{"formula": "MgZnO2", "sg": "R3m, no. 160", "case": "(11-20) facet, d_slab = 8.2 Å", "xc": "PBEsol+D3", "remark": "doubtful: it includes the strain energy of another functional's geometry", "surface energy [J/m2]": 1.59}
{"formula": "TiNbCN", "sg": "R3m, no. 160", "case": "(11-20) facet, d_slab = 6.1 Å", "xc": "DFT (PBEsol)", "surface energy [J/m2]": 3.17}
{"formula": "Hf3Sb", "sg": "P6_3/mmc, no. 194", "case": "(0001) facet, d_slab = 5.2 Å", "xc": "DFT (PBE)", "surface energy [J/m2]": 1.19}
{"formula": "Li3Mo2AlO6", "sg": "C2/m", "case": "(100) surface, 9.0 Å film", "xc": "DFT (LDA)", "surface energy [J/m2]": 2.64}